ZrTiTe$_{4}$ in C2/m, monoclinic was studied in LDA (VWN), where its electronic density of states near the Fermi level (within about 0.2 eV) equals 0.427 states/eV per atom.